First-principles data

formula & symmetry & functional & remark & ΔE$_{mix}$ vs. P63/mmc Mn$_3$Sn and P63/mmc Fe$_3$Sn [meV atom⁻¹] \\
\hline
Mn$_3$Fe$_3$Sn$_2$ & Pm, No. 6 & OFR2 & doubtful: it includes the strain energy of another functional's geometry & -0.160 \\
MnFe$_5$Sn$_2$ & Amm2, No. 38 & OFR2 & doubtful: it includes the strain energy of another functional's geometry & -5.005 \\